First-principles data

a single Rh adatom at a close-packed step of V(110) was studied in RPBE (remark: the adatom is metastable, as it's lower once it enters or rearranges the surface), where its energy at the lower step edge relative to the terrace equals -0.441 eV. Within DFT-PBEsol, a single Al adatom at a B-type step on Al(111) with 50% Mn in the edge row, at every other site (remark: the added element's arrangement is assumed) is found to have an energy at the lower step edge relative to the terrace of -0.979 eV.